Simulation summary

We ran PBEsol on SnSi2Ge3 (P3m1, trigonal) (remark: doubtful: it includes the strain energy of another functional's geometry) and found that its energy of formation is 0.10 eV/atom.
When Ru4HfSrSi4 (C2/m, monoclinic) is calculated with optB88-vdW (remark: doubtful: it includes the strain energy of another functional's geometry), the energy of formation is -0.58 eV/atom.
We ran PET-OMAD-S (machine-learned potential) on W4TeS3Se4 (Pm, monoclinic) (remark: doubtful: it includes the strain energy of another functional's geometry) and found that its energy of formation is -0.63 eV/atom.
We ran PBEsol on BaTaNO2 (P4/mmm) and found that its energy of formation is -2.42 eV/atom.
We ran LDA on a freestanding sheet of ZrHfN2I2 (R3m, rhombohedral) (1 monolayer) (remark: doubtful: it includes the strain energy of another functional's geometry) and found that its energy of formation is -2.01 eV/atom.
When ReMo3S5Te2Se (Pm, monoclinic) is calculated with PET-MAD-S 1.6 (machine-learned potential) (remark: doubtful: it includes the strain energy of another functional's geometry), the energy of formation is -0.60 eV/atom.
We ran PBE+D3(BJ) on InGaLi2O4 (C222_1, orthorhombic) (remark: doubtful: it includes the strain energy of another functional's geometry) and found that its energy of formation is -1.86 eV/atom.
When a freestanding sheet of TiSSe (P3m1, trigonal) (1 monolayer) is calculated with revPBE (remark: doubtful: it includes the strain energy of another functional's geometry), the energy of formation is -1.17 eV/atom.
We ran PBE on PdNiGe2 (Pmn21) and found that its energy of formation is -0.34 eV/atom.
We ran PET-MAD-S 1.6+D3(BJ) (machine-learned potential) on Al2GaIn2Sb5 (Imm2, orthorhombic) and found that its energy of formation is -0.20 eV/atom.
We ran PBEsol on AlIn3N4 (Pm, monoclinic) and found that its energy of formation is -0.36 eV/atom.
When Mg3Zn2O5 (C2/m) is calculated with PBEsol, the energy of formation is -2.25 eV/atom.
When TiWO4 (Pmmm, orthorhombic) is calculated with SCAN (remark: doubtful: it includes the strain energy of another functional's geometry), the energy of formation is -2.61 eV/atom.
We ran PET-MAD-S 1.6 (machine-learned potential) on Al6P3SbAs2 (C2, monoclinic) and found that its energy of formation is -0.58 eV/atom.
We ran LDA on wurtzite InAs (P6_3mc, hexagonal) (remark: doubtful: it includes the strain energy of another functional's geometry) and found that its energy of formation is -0.17 eV/atom. In experiments on InAs (F-43m), the formation enthalpy is -58.6 kJ/mol (298 K).
When CuCs3O (P6_3/mmc, hexagonal) is calculated with MACE-MPA-0 (machine-learned potential), the energy of formation is -0.48 eV/atom.
When GeBiSbTe4 (R3m, rhombohedral) is calculated with rVV10, the energy of formation is -0.14 eV/atom.
When SnTiS4 (Imma, orthorhombic) is calculated with SevenNet-0 (machine-learned potential), the energy of formation is -0.84 eV/atom.
When SnZnCu2STeSe2 (P1, triclinic) is calculated with LDA (remark: doubtful: it includes the strain energy of another functional's geometry), the energy of formation is -0.35 eV/atom.
When In2Al2As3Sb (Pm) is calculated with r²SCAN (remark: doubtful: it includes the strain energy of another functional's geometry), the energy of formation is -0.40 eV/atom.
When In3GaAl4O12 (R3) is calculated with MACE-MPA-0 (machine-learned potential), the energy of formation is -2.42 eV/atom.
We ran PBE+D3(BJ) on a freestanding sheet of InBi2SbTe6 (Cm, monoclinic) (1 monolayer) and found that its energy of formation is -0.11 eV/atom.
When alpha-Ge3N4 is calculated with r²SCAN, the energy of formation is -0.16 eV/atom. Measurements on Ge3N4 (phase not stated) find a formation enthalpy of -68.2 kJ/mol (298 K).
When BiSbBr6 (C2) is calculated with PET-MAD-S 1.6+D3(BJ) (machine-learned potential), the energy of formation is -0.95 eV/atom.
We ran rVV10 on a freestanding sheet of TiZrP2Cl2 (Pm, monoclinic) (1 monolayer) and found that its energy of formation is -1.07 eV/atom.
We ran PET-OMat-S (machine-learned potential) on a freestanding sheet of TiHfSe2Te2 (Pm, monoclinic) (1 monolayer) (remark: doubtful: it includes the strain energy of another functional's geometry) and found that its energy of formation is -0.99 eV/atom.
When AuKS (Cmcm, orthorhombic) is calculated with PBEsol, the energy of formation is -0.73 eV/atom.
We ran PET-OMat-S+D3(BJ) (machine-learned potential) on ScSbSeTe2 (R3m, rhombohedral) and found that its energy of formation is -0.80 eV/atom.
We ran r²SCAN on Hg5CdSeS5 (Pm, monoclinic) (remark: doubtful: it includes the strain energy of another functional's geometry) and found that its energy of formation is -0.32 eV/atom.
When Al2InGaTe4 (I222) is calculated with PET-OMat-S (machine-learned potential), the energy of formation is -0.19 eV/atom.
When a freestanding sheet of Ga3InS4 is calculated with SevenNet-0 (machine-learned potential), the energy of formation is -0.61 eV/atom.
When InMg3Ag8La4 (Pm-3m, cubic) is calculated with r²SCAN, the energy of formation is -0.29 eV/atom.